We ran HSE06-D3(BJ)//r2SCAN+rVV10 on the reaction O-W(NtBu)2(NMe2)* + H2S → O-W(NtBu)2(SH)* + HNMe2 (co-reactant's ligand exchange; following O-H* + W(NtBu)2(NMe2)2 → O-W(NtBu)2(NMe2)* + HNMe2; the grafted W is bonded to one O of the surface) on α-cristobalite SiO2(101) surface with 4.9 single silanol groups/nm² (computational cell spanning 1.63 nm^2) and found that its lowest unoccupied level of the slab (after the step, with any gaseous product gone, relative to vacuum) is -2.05 eV.